First-principles data

crystal & system & theory & remark & integral reaction energy at this coverage, averaged from zero coverage [eV] \\
\hline
O/Nb(110) with 13.0 O atoms nm⁻² adsorbed on the originally clean surface & reaction O(g) → O(surface), periodic surface cell, 0.92 nm² in area & r2SCAN+rVV10 & this method missed its lab check & -7.66 \\